First-principles data

At the r2SCAN+rVV10 level, a surface Al atom (bonded to 5 O; 1.4 Å below the adsorbate-free surface's top heavy atom) beside intact adsorbed NbCl5 on hydroxylated α-Al$_2$O$_3$(0001) (15.3 bridging OH/nm²) (coverage 0.73 per nm²) (remark: a bond of the surface opens) shows a smallest bond length d(Al–O) of 1.78 Å and a longest Al–O bond length of 1.91 Å.
At the r2SCAN+rVV10 level, an Al atom (bonded to 3 O, and to Cu of the surface) of intact adsorbed Al(OMe)3 on bare (111)-oriented copper surface (coverage 1.14 per nm²) shows a smallest bond length d(Al–O) of 1.70 Å, a longest Al–O bond length of 1.77 Å, an adsorbate–surface Al–Cu bond length of 2.46 Å and a height above the topmost non-hydrogen atom of the adsorbate-free surface of 2.2 Å.